[DFT-r2SCAN] monoclinic Ag2MgGeSe3Te [Cm]: volume = 27.2 Å³/atom
[DFT-r2SCAN] Sr2NF [Fd-3m]: formation energy = -2.10 eV/atom